Computed values

Crystal & Case & Method & Remark & Result \\
\hline
clean Si(001)-2×1, strained by −1.5% in its plane & reaction As (adatom) + Si (top layer) → As (top layer) + Si (adatom) (an adatom's exchange into the top layer), 2.29 nm² cell & transition-state theory on RPBE//r²SCAN+rVV10 & not checked against measurements & log k (base 10, s⁻¹), 400 °C 5.9; log k (base 10, s⁻¹), 600 °C 7.6; log k (base 10, s⁻¹), 800 °C 8.6; log k (base 10, s⁻¹), 1000 °C 9.3 \\
otherwise H-covered GaN(0001) & reaction NH2* + H* → NH3(g) (recombinative desorption) at two neighbouring top atoms (Ga-NH2 and Ga-H), H on three top atoms in four, 1.05 nm² cell & transition-state theory on HSE06-D3(BJ)//r²SCAN+rVV10 & r2SCAN+rVV10 missed its lab check on barriers; the products lie above the transition state; the surface rearranged as it relaxed & log k (base 10, s⁻¹), 700 °C 5.3; log k (base 10, s⁻¹), 900 °C 6.8; log k (base 10, s⁻¹), 1100 °C 7.8 \\
H-covered Si(001)-2×1, with its top layer of Ge & reaction H* + H* → H2(g) (recombinative desorption) at neighbouring atoms of two dimers in one row (Ge-H and Ge-H), lateral cell area of 2.36 nm² & transition-state theory on rev-vdW-DF2//r²SCAN+rVV10 & r2SCAN+rVV10 missed its lab check on barriers & log k (base 10, s⁻¹), 400 °C 4.3; log k (base 10, s⁻¹), 600 °C 6.6; log k (base 10, s⁻¹), 800 °C 8.1; log k (base 10, s⁻¹), 1000 °C 9.1 \\
Si(111) whose top-layer Si atoms each carry one H & etch step (*Si)3SiH + H2O(g) + H2O(g) → (*Si)2SiH(OH) + *SiH + H2O(g) (H2O breaking the Si-Si back bond, with a second H2O as the proton's relay), A = 1.15 nm² per surface cell & transition-state theory on r²SCAN+rVV10 & this method missed its lab check on barriers & log10 of the rate constant (s⁻¹) from the adsorbed state at 25 °C -25.5; log10 of the rate constant (s⁻¹) from the adsorbed state at 250 °C -10.5; log10 of the rate constant (s⁻¹) from the adsorbed state at 600 °C -2.6 \\
hydroxylated β-Ga$_2$O$_3$ substrate, (010) face, OH site density 5.8 nm^-2 (terminal) and 5.8 nm^-2 (bridging) & reaction O-H* + AlMe2(OiPr) → O-AlMe(OiPr)* + CH4 (first ligand exchange), lateral cell area of 1.37 nm² & transition-state theory on ωB97M-V//r²SCAN+rVV10 & r2SCAN+rVV10 missed its lab check on barriers & log10 of the rate constant in s⁻¹ from the adsorbed state at 100 °C 2.9; log10 of the rate constant in s⁻¹ from the adsorbed state at 200 °C 4.8; log10 of the rate constant in s⁻¹ from the adsorbed state at 300 °C 6.0; log10 of the rate constant in s⁻¹ from the adsorbed state at 400 °C 6.9 \\
otherwise bare Ge(001)-(2×1) strained −1.5% in plane & reaction H* + H* → H2(g) (recombinative desorption) at neighbouring atoms of two dimers in one row (Ge-H and Ge-H), lateral cell area of 2.48 nm² & transition-state theory on HSE06-D3(BJ)//r²SCAN+rVV10 & r2SCAN+rVV10 missed its lab check on barriers & log k (base 10, s⁻¹), 300 °C 0.3; log k (base 10, s⁻¹), 400 °C 2.3; log k (base 10, s⁻¹), 500 °C 3.7 \\
a-SiO$_2$ with 4.1 OH/nm² & reaction O-H* + (O)2Al(OiPr)* → (O)3Al* + iPrOH (later ligand exchange; following O-H* + AlMe2(OiPr) → O-AlMe(OiPr)* + CH4 and then O-H* + O-AlMe(OiPr)* → (O)2Al(OiPr)* + CH4; the grafted Al is bonded to two O, one OH and one Si of the surface), lateral cell area of 1.45 nm² & transition-state theory on rev-vdW-DF2//r²SCAN+rVV10 & r2SCAN+rVV10 missed its lab check on barriers; one patch of a glass that a learned potential made; the products lie above the transition state & log k (base 10, s⁻¹), 100 °C 8.4; log k (base 10, s⁻¹), 200 °C 9.1; log k (base 10, s⁻¹), 300 °C 9.6; log k (base 10, s⁻¹), 400 °C 10.0 \\
fluorinated monoclinic HfO2(-111), with 18.3 F per nm² & ligand transfer F* + AlH(CH3)2 → H* + AlF(CH3)2, which hands H to a top Hf atom (originally bonded to 5 F and 3 O), 1.31 nm² cell & transition-state theory on ωB97M-V//r²SCAN+rVV10 & r2SCAN+rVV10 missed its lab check on barriers; a lower path may exist; other bonds change too; the products lie above the transition state; the starting site has a lower form; the surface is metastable, as it has a lower form & log10 of the rate constant (s⁻¹) from the adsorbed state at 150 °C 0.2; log10 of the rate constant (s⁻¹) from the adsorbed state at 250 °C 2.6; log10 of the rate constant (s⁻¹) from the adsorbed state at 350 °C 4.2 \\